| Crystal | Space group | Case | Functional | Remark | Result |
|---|---|---|---|---|---|
| CH3CH2CH2C* → CH3CH2CHC* + H* on Al/Ru-terminated RuAl(110) | - | - | RPBE//rev-vdW-DF2 | - | activation energy from the adsorbed reactant 0.59 eV |
| TiSi2 | Cmcm | free-standing 1.23 nm diameter [001] nanowire, 30 atoms per repeat, as Ti10Si20 | PBEsol on rescaled r2SCAN geometries | not checked against measurements | energy per atom relative to the bulk crystal at 0 K 0.602 eV per atom; excess energy per unit nominal surface area at 0 K 2.12 J m-2 |
| clean Mo(110) surface | - | Zn atom (bonded to 2 C, and to 4 Mo of the surface) of intact adsorbed ZnMe2, adsorbed at an areal density of 0.89/nm² | r2SCAN on r2SCAN+rVV10 geometries | at best metastable, as a reacted form is lower | ground-state q_Bader(Zn) 0.46 e; Bader charge on Zn in the core-hole state, including the charge of the hole 0.72 e; gain in QTAIM electron population of the adsorbate due to the core hole (exaggerates the charge transfer) 0.78 |
| gaseous Pt(CO)2(NMe3) | - | name: dicarbonyl(trimethylamine)platinum | binary-encounter-Bethe (BEB) theory on G0W0 levels//ωB97X-D3(BJ) | not checked against measurements | total electron-impact ionization cross section Q_ion(70 eV) 25.3 Å²; total electron-impact ionization cross section Q_ion(100 eV) 24.9 Å²; total electron-impact ionization cross section Q_ion(200 eV) 20.2 Å²; total electron-impact ionization cross section Q_ion(500 eV) 12.1 Å²; total electron-impact ionization cross section Q_ion(1000 eV) 7.41 Å² |
| ordered Hf0.5Zr0.5O2 | Pc | sulfur at the oxygen position, 2Hf+1Zr-coordinated O site (mean 2.11 Å), net spin polarization 1 μB in the +1 charge state and 0 μB in the 0 charge state | DD-r2SCAN | one charge is never the lowest (negative U) | configuration coordinate displacement ΔQ for the +1/0 transition 2.69 amu^½ Å; maximum displacement of any atom between the q = +1 and q = 0 geometries 0.25 Å |
| Si–Si bond cleavage in the SiGe cluster model Si(OH)3-Si(SiH3)2GeH3 by OH⁻ in aqueous solution | - | associative attack at 1 molar etchant, with 3 more water molecules included explicitly | ωB97M-V/SMD//B3LYP-D4 | this method missed its lab check | Gibbs free energy of the reactant complex relative to the separated reactants at 25 °C -21.9 kJ/mol; Gibbs free energy of the first transition state (Si-O bond formation and H transfer) relative to the separated reactants at 25 °C 32.8 kJ/mol; relative Gibbs energy of intermediate 1 (adduct, 25 °C, separated reactants = 0) 3.5 kJ/mol; free energy of intermediate 2, with the bond cleaved and a new group on the centre, relative to the isolated reactants at 25 °C -62.2 kJ/mol; Gibbs energy ΔG of transition state 3 (hydrogen transfer step) with respect to infinitely separated reactants at 25 °C -36.9 kJ/mol; G_rel of the product complex (25 °C, reference: infinitely separated reactants) -107.8 kJ/mol |
| TiO2:La (rutile, 2 La_Ti + 1 V_O in 16 f.u.) | - | lowest-energy ordering found, stress-free lattice, symmetry P1, ideal rutile axes chosen so that a ≤ b, single domain, mechanically clamped response at 0 K | DFT-LDA | the same calculation in r2SCAN+rVV10 missed its lab check; the rutile cell is partly reconstructed; the rutile cell can't hold a distortion that may lower it; the cell is polar, so this may be a frozen ferroelectric's response; undoped rutile TiO2 comes out much too soft | b-axis static k value 61.1 |
| NiAl | Pm-3m | interstitial I, most stable site, I takes a site of Al and pushes that atom out, I next to 9 Ni and 6 Al, one Al atom moved from its own site to a site of Ni, host Ni displaced off the lattice sites, I taken from HI with release of H2 | r2SCAN meta-GGA | not checked against measurements; the lowest interstitial has a host atom off its site, which may take a high barrier to reach; the small cell strains the interstitial, raising its energy | E_sol (no ZPE) 10.08 eV; dissolution energy including zero-point vibrational energy 10.10 eV |
| gas-phase reaction VOCl3 + (CH3)2NNH2 → VO(CH3N(CH3)NH)Cl2 + HCl | - | - | PBE0-D3(BJ)//ωB97X-D3(BJ) | the same calculation in ωB97M-V missed its lab check on transition metals' reaction enthalpies | reaction enthalpy ΔH_r (298 K) -33.7 kJ/mol |
| In-Ga-Zn oxide (amorphous, 1:3:6 metal atomic ratio) | - | O atom (bonded to 2 Ga and 2 Zn; to 2 Ga and 1 Zn without the defect; 3.83 Å from the defect) at an O vacancy (charge +2; the missing O was bonded to 1 In and 3 Zn; nearest metals Zn at 2.2 Å, Zn at 2.2 Å, Zn at 2.3 Å, In at 2.4 Å and Zn at 3.0 Å) | r2SCAN meta-GGA | not checked against measurements; a learned potential made the glass; includes a lasting rearrangement of the glass; without the cell's charged background, about 0.2 eV higher per unit of positive charge; with the core hole its sign may differ | O 1s binding energy shift without final-state effects, relative to the O average in the defect-free film 0.35 eV; initial-state contribution to the O 1s binding energy shift, referenced to the same atom with no defect present -0.09 eV |
| α-cristobalite SiO2(101) slab bearing 4.9 single silanols (≡Si-OH) per square nanometer of surface | - | band of the Si-O stretch of OH bonded to Si (one mode per cell) at the reacting site after the step O-H* + Ir(EtCp)(cod) → O-Ir(cod)* + EtCpH (cod = 1,5-cyclooctadiene), 1.6 nm² surface cell | r2SCAN+rVV10 | such values missed their lab check in r2SCAN+rVV10; the product may have lower forms | harmonic normal-mode frequency 925 cm⁻¹; ω_harm (D in place of H) 927 cm⁻¹ |
| In-Ga-Zn oxide (amorphous, 1:4:1 metal atomic ratio) | - | O atom (bonded to 1 In and 2 Ga at 1.83 to 2.09 Å), quenched sample no. 5, free of defects | HSE06 on r2SCAN geometries | such values missed their lab check; a learned potential made the glass | electric quadrupole coupling constant C_Q of the O-17 nucleus 5.95 MHz |
| 4H-SiC | - | silver at the silicon position, 4H polytype, charge -1, spin 1, on the hexagonal site of Si, about C3v symmetry, nucleus: Ag with 4 C at 2.13 to 2.15 Å, part of the defect, 2.14 Å from the atom with the most spin | DD-PBE0 on HSE06 geometries | - | local spin population from Voronoi analysis 0.349 electrons |
| reaction Zr(CH3)* + H* → Zr* + CH4* on Si-terminated ZrSi2(021) (axes c < a < b) | - | - | harmonic transition-state theory on RPBE//rev-vdW-DF2 | only an estimate, as no saddle converged | log10 of the site-normalized forward rate constant in s⁻¹ at unit coverages, 200 °C 1.7; log10 of the site-normalized forward rate constant in s⁻¹ at unit coverages, 300 °C 3.5; log10 of the site-normalized forward rate constant in s⁻¹ at unit coverages, 400 °C 4.8; base-10 logarithm of the per-site reverse rate constant in s⁻¹ at 300 °C and unit coverages 4.7 |
| polar orthorhombic HfO2 | Pca21 | pair made of a vacancy on the oxygen sublattice and interstitial hydrogen, C1-symmetric defect at the 4-fold O site, q = -1 | HSE06 at r2SCAN's lattice | - | average distance between the defect H atom and 2 neighboring Hf atoms 1.949 Å |
| missing O atom with 2 F atoms added, near the boundary of amorphous ZrO2 on amorphous Al2O3 | - | 0.1 Å deep in a-Al2O3, measured from interface 1 | HISS | one site in one model; a nearby site is lower; a lower state of another sort isn't counted; its depth differs with its charge; not checked against measurements | binding energy of 2 F relative to free atoms (positive = bound), in charge state 0 before and after 12.74 eV |
| single Ni adatom on 4% biaxially tensile-strained freestanding monolayer 2H-MoS2 | - | - | r2SCAN+rVV10 | - | q at E_F = E_VBM + E_g/2 0.00 e |
| otherwise Cl-saturated Ge(001)(2×1) | - | reaction I* + H* → HI(g) (recombinative desorption) at the two atoms of one dimer (Ge-I and Sn-H), 2.56 nm² supercell | HSE06-D3(BJ)//r2SCAN+rVV10 | not checked against measurements | reaction energy with products at infinite separation 1.91 eV; reaction energy, final state = products on the surface before desorption 1.00 eV; energy needed to release the adsorbed product into the gas phase 0.91 eV |
| CdTe | F-43m | interstitial Cu at the perfect screw dislocation, Burgers vector 1/2⟨110⟩, line along ⟨110⟩, core structure: shuffle set, in the middle of a six-membered ring, one defect per 18.5 Å of line | r2SCAN meta-GGA | this method missed its lab check in Si; the core shifts or is rebuilt, so it depends on the defects' spacing | segregation energy to the dislocation with E_F at VBM + 0.12 eV, sign chosen so that positive means attraction 0.53 eV; segregation energy to the dislocation with E_F at VBM + 1.07 eV, sign chosen so that positive means attraction 0.53 eV |
| ZrN | Fm-3m | free-standing 1.03 nm diameter [100] nanowire, 32 atoms per repeat, as Zr16N16 | PBEsol on rescaled r2SCAN geometries | not checked against measurements | energy per atom relative to the bulk crystal at 0 K 0.570 eV per atom; excess energy per unit nominal surface area at 0 K 1.99 J m-2 |
| hexagonal GaN | - | pair made of arsenic at the nitrogen position and a vacancy on the nitrogen sublattice, spin magnetic moments of 0 and 1 μB in charge states +1 and 0, respectively, metastable in charge state +1 | r2SCAN + one-dimensional multiphonon theory with HSE06 coupling | such values missed their lab check badly, and real capture can be far faster | direct MPE electron capture cross section at room temperature (initial charge +1) 5.6e-15 cm² |
| Pbcn-phase HfO2 with Al and W substituting 6.25% and 3.12% of the cations, respectively | - | zero stress, one Hf29Al2WO64 special quasirandom structure (SQS) | DFT (PBEsol) | not checked against measurements | shortest edge length of the pseudo-cubic unit cell 4.872 Å; middle pseudocubic lattice parameter 5.163 Å; maximum pseudocubic lattice parameter 5.674 Å |
| H-terminated Si(110) (apart from the reaction site) | - | band of the bend of SiH bonded to Ge and two Si (2 modes per cell) beside the reacting site before the step Si2H6(g) → Si2H5* + H* (at two bonded surface atoms (bare Si and bare Ge)), 1.3 nm² surface cell | DFT (PBEsol) | - | harmonic freq. (intensity-weighted avg.) 583 cm⁻¹ |
| β-Si3N4 | P63/m | pair made of hafnium at the silicon position and interstitial oxygen, charge -1, spin 1/2, about C1 symmetry, nucleus: N with 2 Si at 1.68 to 1.69 Å and 1 Hf at 2.02 Å, 2.63 Å from the atom with the most spin | PBEsol on HSE06 geometries | this charge is never the stable one | a_iso(¹⁴N) 0.81 MHz; axial part b of the ¹⁴N hyperfine interaction (A∥ = a_iso + 2b) 0.86 MHz; ¹⁴N nuclear quadrupole coupling constant 1.61 MHz; local spin population from Voronoi analysis 0.012 electrons |
| Li/Y co-doped zinc-blende ZnO (8.33% Li and 8.33% Y, as fractions of cation sites) | - | zero stress, one Zn40Li4Y4O48 special quasirandom structure (SQS) | r2SCAN meta-GGA | not checked against measurements | lattice parameter a 4.592 Å |
| Si–O bond scission in Si(CH3)(OH)2-OSiH3, a molecular model of low-k organosilicate glass, via acidic hydrolysis with H3O⁺ in water | - | associative attack at 1 molar etchant, with 6 more water molecules included explicitly | ωB97M-V/C-PCM//B3LYP-D4 | this method missed its lab check; probably too high, as the hydronium must stay beside the bond | ΔG‡(25 °C, largest rise from reactants or any earlier minimum) 74.6 kJ/mol; per-bond log10 TST rate (rate in s⁻¹) for 1 M etchant at T = 25 °C -0.3 |
| amorphous In-Ga oxide (In:Ga = 1:5) | - | O atom (bonded to 2 Ga at 1.79 to 1.82 Å), defect-free, quenched sample 4 | r2SCAN meta-GGA | such values missed their lab check; a learned potential made the glass | electric quadrupole coupling constant C_Q of the O-17 nucleus -6.74 MHz; EFG asymmetry parameter η 0.66 |
| amorphous WO3 network | - | reaction W-O + HBr → W-Br + H-O of one molecule with one W-O bond, single typical site: bond length 1.91 Å, W under attack with 5 O neighbors, departing O with 2 W neighbors and a bond angle of 108° | r2SCAN+rVV10 | this method missed its lab check on reaction energies; a learned potential made the glass; its cells are open ones, with large voids; the search is unsure in glasses with a metal; the attacked bond doesn't fully break | ΔE_r with respect to the isolated gas molecule and the empty glass host (exothermic if < 0) -0.43 eV |
| gaseous LaCl3(PMe3) | - | name: trichloro(trimethylphosphine)lanthanum | binary-encounter-Bethe (BEB) theory on Hartree-Fock orbitals with an ωB97M-V threshold | not checked against measurements | Maxwell-averaged electron ionisation rate coefficient ⟨σv⟩ at T_e = 2 eV 5.7e-16 m³/s; Maxwell-averaged electron ionisation rate coefficient ⟨σv⟩ at T_e = 3 eV 5.1e-15 m³/s; Maxwell-averaged electron ionisation rate coefficient ⟨σv⟩ at T_e = 5 eV 3.5e-14 m³/s; Maxwell-averaged electron ionisation rate coefficient ⟨σv⟩ at T_e = 10 eV 1.8e-13 m³/s |
| a shorted capacitor of wurtzite Al0.67Sc0.33N (0001) between Ti-ended TiN(111) electrodes | - | 8 cation planes thick, ordered alloy with zigzag chains of the rarer cation, rock-salt TiN strained to fit the film, single domain, with Ga in place of all the outermost cations at its top interface, polarized away from the top interface | r2SCAN+rVV10 | not checked against measurements | average out-of-plane polar displacement of cations relative to anions in the bulk 0.50 Å |
| amorphous InGaZnO4 quenched at 270 K/ps | - | O atom (bonded to 3 In and 1 Ga; 3.01 Å from the defect) at an O vacancy with one H 3.6 Å away (charge -1; as H on metal; the missing O was bonded to 2 In and 1 Ga; the metals nearest to the vacant site are Zn at 1.5 Å, In at 1.9 Å, Zn at 2.1 Å, Zn at 2.6 Å and Ga at 3.0 Å) | r2SCAN meta-GGA | not checked against measurements; a learned potential made the glass; metals trap two of the electrons, and in HSE06 such forms are almost never as stable as charge +1; includes a lasting rearrangement of the glass; without the cell's charged background, about 0.2 eV higher per unit of positive charge; with the core hole its sign may differ | O 1s binding energy shift without final-state effects, relative to the O average in the defect-free film 0.63 eV; initial-state contribution to the O 1s binding energy shift, referenced to the same atom with no defect present 0.12 eV |
| the reaction CH3C(CH3)OH* → CH3C(CH2)OH* + H* on W(110) | - | - | harmonic transition-state theory on optB88-vdW//rev-vdW-DF2 | the same calculation in rev-vdW-DF2 missed its lab check on barriers | log₁₀ of the forward rate constant k_f (s⁻¹) at 200 °C 8.2; log₁₀ of the forward rate constant k_f (s⁻¹) at 300 °C 9.1; log₁₀ of the forward rate constant k_f (s⁻¹) at 400 °C 9.7; base-10 logarithm of the per-site reverse rate constant in s⁻¹ at 300 °C and unit coverages 1.6 |